Calculated properties

a-SiO2 (4.1 OH/nm²), RuO4 adsorbed on a full inhibitor layer of (dimethylamino)trimethylsilane (bound by SiMe3(NMe2) + H* → SiC3H9* + C2H7N; 2.8 per nm²), surface cell area 1.45 nm²
functional: optB88-vdW//r2SCAN+rVV10
remark: not checked against measurements; one patch of a glass that a learned potential made; the slab has a lower form
molecular adsorption energy (negative if bound): -0.43 eV